r2SCAN with spin–orbit coupling predicts that C12H12Br2MnN4O2 (#15) has an anisotropy constant K of 0.079 MJ/m³ and a MAE of 0.18 meV per magnetic atom.